Computed values

ZnSe/Al0.6875Ga0.3125P0.625Sb0.375 grown on Ge(110) | HSE06+SOC (remark: this method failed a lab check: barrier for electrons) | conduction band offset ΔE_c (positive if lower in ZnSe) 0.036 eV
interfacial carbon impurity on silicon lattice sites, Ti5Si3(10-11) on Si(001), impurity sheet density 1.69×10¹⁴ cm⁻² | hybrid DFT (HSE06) (remark: another sort of site lies lower; a lone dopant may differ; an idealized interface; the same calculation in r2SCAN failed its lab check) | Schottky barrier height change for electrons relative to the clean interface -0.02 eV
Au(111) on HfO2(100) (polar orthorhombic hafnia structure) | r2SCAN+rVV10 (remark: this method failed a lab check: a work of adhesion's change between two substrates) | work of interfacial separation per unit area 0.64 J/m² | W_adh (upper limit 2 × metal surface energy) 0.64 J/m² | contact angle 118 deg
AuGa/SiO2 | DFT (r2SCAN) (remark: a learned potential made the glass) | effective work function 4.344 eV | work function of the metal surface exposed by separating the interface 4.547 eV | rigid work of separation 0.144 J/m²
P6_3/mmc Cr2AlC(10-10) contact to F-43m GaN(110) | r2SCAN+rVV10 with HSE06 band edges (remark: this method failed a lab check: a barrier's change between two metals on one substrate) | barrier height Φ_Bn 0.69 eV | barrier height Φ_Bp 2.32 eV
LaSi2/InAlAs2(001) Schottky contact | DFT (r2SCAN) | interfacial energy -0.39 J/m²
Pd5In3/4H-SiC(0001) Schottky contact | DFT (r2SCAN) | interfacial energy 1.29 J/m²
Al0.9375In0.0625As/InP grown on InP(001) | HSE06+SOC | conduction band offset ΔE_c (positive if lower in Al0.9375In0.0625As) -0.377 eV | valence band offset ΔE_v (positive if lower in InP) 0.102 eV | calculated bandgap of Al0.9375In0.0625As 1.660 eV | calculated bandgap of InP 1.384 eV
film of P6_3/mmc MoS2(0001) on F-43m AlP(110) | r2SCAN+rVV10 | interface separation energy 0.25 J/m² | shortest interatomic distance across the interface 3.32 Å | interfacial dipole energy 0.06 eV
F as an interstitial at the interface of TiC(111) on 4H-SiC(0001), 3.05×10¹⁴ per cm² | DFT (r2SCAN) (remark: a lone dopant may differ; an idealized interface; this method failed its lab check on Si and Ge) | interstitial impurity energy in bulk 4H-SiC relative to the main interface site 4.24 eV | energy of the interstitial configuration at the interface, measured from the primary interface site 0.00 eV | ΔE (interstitial in TiC interior minus main interface site) 1.68 eV
film of Fddd TiSi2(111) on P2_1/m HfS3(001) | r2SCAN+rVV10 (remark: this method failed a lab check: work of separation) | interface separation energy 0.33 J/m²
film of Imm2 Cu2SnTe3(010) on Pnma SrCaSi(100) | r2SCAN+rVV10 (remark: this method failed a lab check: work of separation) | interface separation energy 1.52 J/m²
substitutional Al on the Si site at the Ti(0001)/4H-SiC(0001) interface, impurity sheet density 3.05×10¹⁴ cm⁻² | hybrid DFT (HSE06) (remark: a lone dopant may differ; an idealized interface; the same calculation in r2SCAN failed its lab check on Si and Ge) | Schottky barrier height change for electrons relative to the clean interface 1.29 eV
Ge0.9Dy0.1O1.95 gate dielectric on 4H-SiC | dielectric-dependent PBE0 (remark: a learned potential made the glass; 4f levels left out) | calculated insulator band gap 6.223 eV
AuIn2/diamond(110) Schottky contact | r2SCAN with HSE06 band edges (remark: this method failed its lab check) | barrier height Φ_Bn 3.93 eV | barrier height Φ_Bp 1.37 eV
film of P6_3mc BeO(11-20) on R3m Ga3PO7(11-20) | r2SCAN+rVV10 | shortest interatomic distance across the interface 1.63 Å
I4/mcm Fe2B(101) contact to P-3m1 CaCd2P2(10-11) | r2SCAN+rVV10 with HSE06 band edges (remark: this method failed a lab check: a barrier's change between two metals on one substrate) | barrier height Φ_Bn 0.86 eV | barrier height Φ_Bp 0.76 eV
Ta3Sn/N-terminated diamond(110) Schottky contact | DFT (r2SCAN) | interfacial energy 4.88 J/m²
Pt(001)/V2O5(001) interface | r2SCAN+rVV10 | interlayer distance at the interface 1.94 Å
Ti3Pt/CdTe(001) Schottky contact | DFT (r2SCAN) | interfacial energy 0.44 J/m²
Pnma Cr3C2(100) contact to P6_3/mmc MoSe2(0001) | r2SCAN+rVV10 with HSE06 band edges (remark: this method failed a lab check: a barrier's change between two metals on one substrate) | barrier height Φ_Bn 0.59 eV | barrier height Φ_Bp 0.82 eV
AgTa0.75Nb0.25O3/K0.5Na0.5Ta0.75Nb0.25O3 on AgTa0.75Nb0.25O3(001) | a dielectric-dependent hybrid+SOC (remark: this method failed a lab check: barrier for electrons) | conduction band offset ΔE_c (positive if lower in AgTa0.75Nb0.25O3) 0.023 eV
ScGa/c-BN(110) Schottky contact | r2SCAN with HSE06 band edges (remark: this method failed its lab check) | barrier height Φ_Bn 3.04 eV | barrier height Φ_Bp 2.74 eV
crystalline W3Ir/HfO2, interfacial oxygen 7 nm⁻² | r2SCAN with HSE06 band edges (remark: a learned potential made the glass; doubtful) | barrier height Φ_Bp 3.107 eV
NbAl3/GaN(000-1) Schottky contact | DFT (r2SCAN) | interfacial energy -0.48 J/m²
crystalline W3AlC4/HfO2, interfacial oxygen 7 nm⁻² | DFT (r2SCAN) (remark: a learned potential made the glass) | work function of the metal surface exposed by separating the interface 5.067 eV
GaSb/In0.4375Ga0.5625As0.4375Sb0.5625 grown on GaSb(001) | HSE06+SOC | conduction band offset ΔE_c (positive if lower in GaSb) -0.486 eV | valence band offset ΔE_v (positive if lower in In0.4375Ga0.5625As0.4375Sb0.5625) 0.181 eV | calculated bandgap of GaSb 0.589 eV | calculated bandgap of In0.4375Ga0.5625As0.4375Sb0.5625 0.284 eV
film of P4/mmm MnIr(110) on F-43m BN(110) | r2SCAN+rVV10 | shortest interatomic distance across the interface 1.93 Å | interfacial dipole energy -0.58 eV
Hg0.375Zn0.625S0.625Se0.375/Mg0.625Cd0.375S grown on ZnSe(001) | HSE06+SOC | conduction band offset ΔE_c (positive if lower in Hg0.375Zn0.625S0.625Se0.375) 0.821 eV | valence band offset ΔE_v (positive if lower in Mg0.625Cd0.375S) 0.991 eV | calculated bandgap of Hg0.375Zn0.625S0.625Se0.375 1.563 eV | calculated bandgap of Mg0.625Cd0.375S 3.375 eV
film of Pm-3m LaMg(110) on Pm-3m LaAlO3(110) | r2SCAN+rVV10 | shortest interatomic distance across the interface 2.09 Å | interfacial dipole energy 0.06 eV
film of I4/mmm TiGa3(112) on C2/c BiO2(100) | r2SCAN+rVV10 (remark: this method failed a lab check: work of separation) | interface separation energy 2.03 J/m²
film of P4/mmm FePt(101) on C2/c Lu2SiO5(11-1) | r2SCAN+rVV10 (remark: this method failed a lab check: work of separation) | interface separation energy 1.38 J/m²